Simulation summary

CO<sub>2</sub> in P6<sub>4</sub>22; HSE06@PBE; theoretical direct gap E<sub>g</sub>,dir 8.803 eV
cubic TiO<sub>2</sub> in Fm-3m; rigid-ion Morse (force field); energy relative to the P3121 phase 544.6 meV per atom
Sn4S7Se in R3m, +2% uniaxial strain along [0001], other dimensions held; DFT-PBE (remark: doubtful); direction-averaged hole mass m<sub>h</sub> (harmonic mean) 0.956 m_0
Pb<sub>3</sub>Si<sub>3</sub>N<sub>8</sub> in P-6; DFT-PBE; ΔE<sub>f</sub> 0.20 eV atom⁻¹
Hg<sub>3</sub>Pb<sub>3</sub>Se<sub>2</sub>Te<sub>4</sub> in P3m1; DFT-PBEsol; average volume per atom 37.7 Å³/atom
SnKO<sub>3</sub> in P4mm, shear strain of +1.8% between the [100] and [001] directions; DFT-PBE; electronic density of states near the Fermi level (within about 0.2 eV) 0.985 states/eV per atom; total energy per atom referenced to zero strain 0.337 meV per atom; shear component of the stress tensor 0.344 GPa
Pt<sub>5</sub>Ba in P6/mmm; PET-MAD-S 1.6 (machine-learned potential); average volume per atom 19.3 Å³/atom
Sn<sub>2</sub>Ni<sub>3</sub>Sb<sub>2</sub> in Cm, biaxially strained by -2% in the (001) plane; DFT (LDA); electronic density of states near the Fermi level (within about 0.2 eV) 0.383 states/eV per atom; total energy per atom referenced to zero strain 8.381 meV per atom; average of the two in-plane principal stresses (tension taken as positive) -3.896 GPa
MnS in P6<sub>3</sub>/mmc, -3.6% axial strain in the [0001] direction; DFT-r2SCAN; net magnetic moment μ 0.00 Bohr magnetons per atom
TiS<sub>2</sub> in Fd-3m, lattice fixed to that of SnS<sub>2</sub>; DFT-PBEsol; nearest-neighbor distance averaged over all atoms 2.476 Å; ⟨d⟩ from the Ti site to its 6 NNs 2.476 Å
LaAgTa2O7 in I-4m2; SevenNet-l3i5 (machine-learned potential); average volume per atom 15.1 Å³/atom
TaVN2 in P-6, +0.75% uniaxial strain along [0001]; DFT-PBE; average volume per atom 10.5 Å³/atom
YCuOTe in P3m1; DFT-PBEsol; theoretical energy gap 0.00 eV
corundum-type Ga<sub>2</sub>O<sub>3</sub>, biaxially strained by -1.6% in the (0001) plane; MACE-MPA-0 (machine-learned potential); total energy per atom referenced to zero strain 6.918 meV per atom; average of the two in-plane principal stresses (tension taken as positive) -7.124 GPa
WVN<sub>2</sub> in P-3m1; DFT-PBE (remark: without LO-TO splitting); highest optical phonon frequency at Γ 605 cm^-1
MgCaAsI in Pmm2; PET-MAD-S 1.6 (machine-learned potential); average volume per atom 36.3 Å³/atom
SnSi9 in I-4m2, -1% uniaxial strain along [001]; PBE0; theoretical energy gap 1.44 eV
Al<sub>2</sub>CrB<sub>6</sub> in R-3m; DFT (LDA) (remark: doubtful: it includes the strain energy of another functional's geometry); ΔE<sub>f</sub> -0.18 eV atom⁻¹
AlBN<sub>2</sub> in R3m; DFT (LDA); theoretical energy gap 3.12 eV
Fe<sub>4</sub>As in P-43m; AM05 (remark: doubtful: it includes the strain energy of another functional's geometry); ΔE<sub>f</sub> 0.82 eV atom⁻¹
SnInSr in Pnma; r2SCAN+D3(BJ) (remark: doubtful: it includes the strain energy of another functional's geometry); ΔE<sub>f</sub> -0.61 eV atom⁻¹
HgCdSSe in R3m; PET-OMat-S+D3(BJ) (machine-learned potential); average volume per atom 27.3 Å³/atom
Al2Ga3N5 in R3m; DFT-PBEsol; average volume per atom 11.0 Å³/atom
HfTi5N6 in C2/m, +0.8% biaxial strain in the (010) plane; GFN1-xTB (tight binding); average volume per atom 9.4 Å³/atom